At the r²SCAN level, trigonal Pd2YBaP2 [P-3m1] shows a reflectance at 450 nm of 29 %, a reflectance at 550 nm of 48 %, a reflectance at 633 nm of 49 % and a reflectance at 650 nm of 48 %.

According to r²SCAN, La2AgAl2 [C2/m] has a reflectance at 450 nm of 56 %, a reflectance at 550 nm of 57 %, a reflectance at 633 nm of 58 % and a reflectance at 650 nm of 58 %.

At the r²SCAN level, hexagonal Ir3Zr5 [P63/mcm] shows a reflectance at 450 nm of 53 %, a reflectance at 550 nm of 56 %, a reflectance at 633 nm of 59 % and a reflectance at 650 nm of 59 %.

At the r²SCAN level, Zr2PtAuAl2 [P-6m2] shows a reflectance at 450 nm of 53 %, a reflectance at 550 nm of 52 %, a reflectance at 633 nm of 53 % and a reflectance at 650 nm of 52 %.

At the r²SCAN level, monoclinic Ga3CuMg3 [C2/m] shows a reflectance at 450 nm of 69 %, a reflectance at 550 nm of 57 %, a reflectance at 633 nm of 59 % and a reflectance at 650 nm of 61 %.

According to r²SCAN, Sr2Cu4Sn3Ge [P-4m2] has a reflectance at 450 nm of 40 %, a reflectance at 550 nm of 50 %, a reflectance at 633 nm of 64 % and a reflectance at 650 nm of 65 %.

According to r²SCAN, MnPt3 [P63/mmc] has a reflectance at 450 nm of 55 %, a reflectance at 550 nm of 58 %, a reflectance at 633 nm of 60 % and a reflectance at 650 nm of 61 %.

At the r²SCAN level, tetragonal Pd2Nb5 [I4/mmm] shows a reflectance at 450 nm of 55 %, a reflectance at 550 nm of 58 %, a reflectance at 633 nm of 58 % and a reflectance at 650 nm of 58 %.

According to r²SCAN, orthorhombic Pt2RhY5 [Pbam] has a reflectance at 450 nm of 33 %, a reflectance at 550 nm of 53 %, a reflectance at 633 nm of 56 % and a reflectance at 650 nm of 56 %.

According to r²SCAN, tetragonal GaZn2Pd4Zr [P4/mmm] has a reflectance at 450 nm of 48 %, a reflectance at 550 nm of 44 %, a reflectance at 633 nm of 41 % and a reflectance at 650 nm of 41 %.

At the r²SCAN level, rhombohedral AlZn2Cu4Sc [R-3m] shows a reflectance at 450 nm of 57 %, a reflectance at 550 nm of 58 %, a reflectance at 633 nm of 60 % and a reflectance at 650 nm of 61 %.

At the r²SCAN level, tetragonal AlCuPt2Y [I-4m2] shows a reflectance at 450 nm of 47 %, a reflectance at 550 nm of 50 %, a reflectance at 633 nm of 61 % and a reflectance at 650 nm of 62 %.

At the r²SCAN level, VW2Mo3 [Cmmm] shows a reflectance at 450 nm of 58 %, a reflectance at 550 nm of 56 %, a reflectance at 633 nm of 59 % and a reflectance at 650 nm of 60 %.

According to r²SCAN, Mg7IrPt2 [P3m1] has a reflectance at 450 nm of 62 %, a reflectance at 550 nm of 67 %, a reflectance at 633 nm of 68 % and a reflectance at 650 nm of 68 %.

At the r²SCAN level, V6CrSi [Amm2] shows a reflectance at 450 nm of 53 %, a reflectance at 550 nm of 54 %, a reflectance at 633 nm of 58 % and a reflectance at 650 nm of 59 %.

According to r²SCAN, monoclinic Ti4CN3 [P2/c] has a reflectance at 450 nm of 26 %, a reflectance at 550 nm of 19 %, a reflectance at 633 nm of 62 % and a reflectance at 650 nm of 68 %.